Calculated properties

r²SCAN+rVV10 predicts that a surface Rh atom (bonded to H and 9 Rh; level with the adsorbate-free surface's top heavy atom; one of 2 alike) beside reacted BuSH (split into C4H9S (on Rh) and H (on Rh)) on bare Rh(111) surface (coverage = 1.01/nm2) (remark: other products may be lower) has a bond distance R(Rh–H) of 1.84 Å, a lower end of the Rh–Rh bond-length range of 2.62 Å and a Rh-Rh bond length (max) of 2.75 Å.